Computed values

Q: What does HSE give for As_Mo in 2H-MoSe₂ (P6₃/mmc)?
A: The distance from the As atom to its nearest neighbour, Se (charge +1) is 2.48 Å, the displacement of the As atom from the lattice site (charge +1) is 0.70 Å, the distance from the As atom to its nearest neighbour, Se (charge 0) is 2.46 Å, the displacement of the As atom from the lattice site (charge 0) is 0.61 Å, the distance from the As atom to its nearest neighbour, Se (charge -1) is 2.49 Å and the displacement of the As atom from the lattice site (charge -1) is 0.57 Å.

Task: estimate the DD-RSH-CAM result for As_Cd in hexagonal CdSe.
Answer: distance from the As atom to its nearest neighbour, Se (charge +3) 2.35 Å, displacement of the As atom from the lattice site (charge +3) 0.01 Å, distance from the As atom to its nearest neighbour, Se (charge +2) 2.47 Å, displacement of the As atom from the lattice site (charge +2) 0.01 Å, distance from the As atom to its nearest neighbour, Se (charge +1) 2.56 Å and displacement of the As atom from the lattice site (charge +1) 0.03 Å